Compound & Symmetry & Case & Method & Remark & Result \\
\hline
unsupported (110) nanosheet comprising 2 cationic layers of orthorhombic Pbcn-Hf0.5Zr0.5O2 & - & clean slab, Hf and Zr on alternating planes, indexed to a 5.0 × 5.7 × 5.2 Å bulk cell & r2SCAN+rVV10 & this method missed its lab check; the film left that phase as it relaxed, and what it became depends on the search & relative change in interlayer spacing from the bulk value for cation layers 1 and 2 (layer 1 at the surface, mean of the two faces) -4.2 % \\
ZrO2 & P4_2/nmc & Sr_Zr & r²SCAN & - & Bader charge on Sr for defect charge state q = 0 1.60 e; Bader charge on Sr for defect charge state q = -2 1.57 e \\